ScPd₅Te (space group P4/mmm, tetragonal), neutral carbon interstitial (Cᵢ), relative to the pure elements, supercell of 28 atoms
functional: OFR2
formation energy: 2.8 eV

Ag₂ZnSiO₄ (space group I4̄, tetragonal), gallium incorporated on the silicon sublattice (GaSi), 1 out of 4
functional: r2SCAN meta-GGA
computed widest gap near the Fermi level: 0.788 eV
computed gap between filled and empty levels: 0.000 eV

diantimony triselenide (space group P2₁/m, monoclinic)
functional: HSE06 hybrid DFT
computed smallest direct gap: 0.636 eV
experiment: Sb2Se3 (orthorhombic, Pnma): smallest direct gap 1.17 eV (298 K)

NbRuFePt (space group Pmmm, orthorhombic), neutral ruthenium vacancy (VRu), 32-atom simulation cell
functional: r2SCAN meta-GGA
density of states within about 0.4 eV of the Fermi level: 0.579 states/eV per atom
spin polarisation near the Fermi level: -48.50 %
net spin moment of the cell: 20.21 μB
largest spin moment on one atom: 2.933 μB

Ba₅GaSi₂ (space group Fmmm, orthorhombic), lanthanum incorporated on the barium sublattice (LaBa) (13-fold site), 1 out of 20
functional: MS0
density of states within about 0.4 eV of the Fermi level: 0.768 states/eV per atom

Zr₂Ge (space group P4/nmm, tetragonal)
functional: PET-MAD-S 1.6 (machine-learned potential)
remark: without LO-TO splitting
highest zone-center phonon frequency: 257 cm-1

ZrRuAl (space group P31m, trigonal), cadmium incorporated on the aluminum sublattice (CdAl), 1 out of 9
functional: r2SCAN meta-GGA
density of states within about 0.4 eV of the Fermi level: 0.665 states/eV per atom

Sc₆P₂S₃O (space group P1̄, triclinic)
functional: r2SCAN meta-GGA
lattice constant a: 3.628 Å
lattice constant b: 7.299 Å
lattice constant c: 8.166 Å

CoPd4Al5 (space group P4/mmm), (110) surface, 6.3 Å film
functional: HSE06 hybrid DFT
net magnetic moment: 0.1 μB/atom

Sr₃In₂Sn₂ (space group Immm, orthorhombic)
functional: DFT (PBEsol)
density of states within about 0.2 eV of the Fermi level: 0.314 states/eV per atom
shear modulus (Hill average): 22.87 GPa
Young's modulus (Hill average): 56.73 GPa
Poisson's ratio (Hill average): 0.240
longitudinal speed of sound in a polycrystal: 3.567 km/s
transverse speed of sound in a polycrystal: 2.086 km/s

SrYAuSe3 (space group P21/m)
functional: SCAN
remark: doubtful: it includes the strain energy of another functional's geometry
formation energy: -1.7 eV/atom

W2MoVSe8 (space group Pmm2), neutral W vacancy (site 2 of 2), 24-atom cell
functional: r2SCAN+rVV10
remark: doubtful: a missing or small moment may come from starting with too little spin, or none
density of states within about 0.4 eV of the Fermi level: 0.606 states/eV per atom